r2SCAN meta-GGA gives CaB2C6 [P6/mmm] a volume per atom of 11.5 Å³ per atom.
r2SCAN meta-GGA predicts that orthorhombic Co2GeP [Pmn21] has a mass density of 7.68 g/cm3, an energy relative to the most stable decomposition products of 35 meV per atom, an atomization energy per atom of 4.52 eV atom⁻¹ and an electronic DOS g(EF) of 0.20 per eV per atom.
PBEsol+DMFT at 600 K gives rhombohedral KTi4N5 [R-3m] a proportion of states on the magnetic ions at the poorer edge of the DMFT band gap, defined as 0 if the gap is absent or set by a broad band of 0.00 %.
the RPA on the bulk modulus (on r²SCAN's orbitals) gives tetragonal ordered RhIn0.75Al0.25 [P4/mmm] a RPA bulk modulus of 176 GPa.
r2SCAN meta-GGA predicts that monoclinic Na5GaGe2 [P21/m] has a volume per atom of 26.1 Å³ per atom.
r2SCAN meta-GGA predicts that LuCoAl [Amm2] has a volume per atom of 16.7 Å³ per atom.
r²SCAN+rVV10 predicts that BaLaF5 [P21/m] has an incompressibility of 79 GPa.
r2SCAN meta-GGA predicts that the Cu3Au-type ZrIr3(111) surface has a vacuum work function of 4.70 eV.
r2SCAN meta-GGA gives the tetragonal Cu3NbO4(101) surface [I-42m] (remark: perhaps lowered by a distortion) an E_surf of 0.31 J m-2.
r2SCAN meta-GGA predicts that MnCoB3 [Cmcm] has a rigidity modulus of 139 GPa and a Young's modulus of 352 GPa.
r²SCAN+rVV10 predicts that α-Hg3S2Cl2 [I213] has a total magnetic moment per atom of 0.00 μB per atom.
HSE06 hybrid DFT gives monoclinic YAg3P2S8 [C2/c] a calculated smallest direct band-gap energy Eg,dir of 3.10 eV, a mass density of 3.82 g/cm3 and an energy relative to the most stable decomposition products of 2 meV per atom.
DFT (PBEsol) gives hexagonal Sc6FeAs2 [P-62m] an incompressibility of 90 GPa.
HSE06 hybrid DFT predicts that Magnéli phase V7O13 has a formation enthalpy of -2.62 eV atom⁻¹. Measurements on V7O13 (P-1) find a formation enthalpy of -4811.5 kJ/mol (298 K).
derived from DFT (r²SCAN) predicts that Ag2CdSiTe4 [I-42m] has an energy gap Eg of the r²SCAN calculation used as input to G₀W₀ of 0.67 eV.
G0W0@HSE06 gives tetragonal ordered ZnTe0.5Se0.5 [P-4m2] a lowest direct HSE06+G0W0 bandgap of 2.44 eV and a smallest vertical gap relative to the band gap Eg, both from HSE06-based G₀W₀ of 0.00 eV. Measurements on ZnTe0.5Se0.5 (alloy, F-43m) find a band gap of 2.12 eV.